DFT results

* Co2Nb (space group No. 71): optB88-vdW theoretical band-gap energy 0.00 eV [experimental value: Co2Nb (MgCu2 type, Fd-3m): band gap = 0 eV (a metal, no gap)]
* PtHf (space group No. 63), with the lattice vectors of TiPt: HISS theoretical band-gap energy 0.00 eV
* PtSe (space group No. 131), with the lattice vectors of PtS: HSE06 hybrid DFT theoretical band-gap energy 1.35 eV
* MnKSe2 (space group No. 119), with the lattice vectors of KMnTe2: PBEsol+DMFT theoretical band-gap energy 0.00 eV
* As2OSeS (space group No. 1), biaxially strained by -0.8% in the (010) plane: r2SCAN+D3(BJ) theoretical band-gap energy 0.96 eV
* KC2O2 (space group C2/m): DD-PBE0 theoretical band-gap energy 6.11 eV
* RhAgKRbH6 (space group No. 156): HISS+SOC theoretical band-gap energy 3.67 eV
* MnSi2 (space group No. 180): PBEsol+DMFT theoretical band-gap energy 0.00 eV